Computed values

| Compound | Symmetry | Functional | Formation energy per atom [eV atom⁻¹] |
|---|---|---|---|
| Mo2TiHfSi8 | Pm, #6 | PET-OMAD-S (machine-learned potential) | -0.46 |
| GaInSb2 | P3m1, #156 | r²SCAN | -0.20 |